Simulation summary

With HSE06+D3, we obtain for triclinic N71SbW4 in P1, triclinic (nonmagnetic calculation) a mean atomic volume of 14.7 Å³/atom. With r2SCAN, we obtain for triclinic barium trititanate (BaTi3O7) in P-1, triclinic a magnetization M of 0.00 μB/atom. With r2SCANh, we obtain for triclinic Be5Cd23S30Tl2 in P1, triclinic a formation energy from the elements of -0.83 eV/atom. With r2SCAN, we obtain for orthorhombic Cu3Mn2Rb6S8Se4Ta in Fddd, orthorhombic a bulk elastic modulus of 20 GPa. Calculations on cubic Pd2Y in Fd-3m, cubic with r2SCAN yield a bulk elastic modulus of 131 GPa. With r2SCAN, we obtain for GaSiAs in Pmn21 a calculated density of 4.38 g/cm3, a decomposition energy (negative if stable) of 32 meV/atom and an E_coh of 3.73 eV/atom. With r2SCAN, we obtain for a (102) slab of tetragonal Cd2OS in I-42d, tetragonal an ionization energy of 6.01 eV. With r2SCAN, we obtain for tetragonal lanthanum arsenate (LaAsO4) in I41/amd, tetragonal a formation energy from the elements of -2.59 eV/atom. As measured, LaAsO4 (P21/c) has a formation enthalpy of -1556.9 kJ/mol (298 K). Calculations on hexagonal strontia (SrO) in P63/mmc, hexagonal with r2SCAN yield an electron band mass of 0.75 m₀. In the lab, SrO (Fm-3m) shows an electron mass of 0.77 m_e (polaron, Hall mobility). Calculations on ZnMn12Al7Si11O44(AsO4) in P1 with r2SCAN+U yield a mean atomic volume of 10.0 Å³/atom. Calculations on cubic NaO12Pd7 in Im-3, cubic with r2SCAN yield a formation energy from the elements of -0.57 eV/atom. Calculations on tetragonal DyO4Pa in P4/mmm, tetragonal with r2SCAN yield a mean atomic volume of 12.8 Å³/atom. Calculations on a (001) slab of tetragonal Au2Hf2Os2Ti in I4/mmm, tetragonal with r2SCAN yield an E_surf of 0.89 J/m^2. With r2SCAN, we obtain for a (011) slab of monoclinic Co3NiSi4 in Pm, monoclinic an E_surf of 1.96 J/m^2. Calculations on trigonal Gd3O4 in P-3m1, trigonal with r2SCAN yield a formation energy from the elements of -3.50 eV/atom. Calculations on beta-magnesium dichloride with r2SCAN+rVV10 yield a computed VBM–CBM gap of 6.33 eV. In experiments on MgCl2 (R-3m), the band gap is 9.2 eV.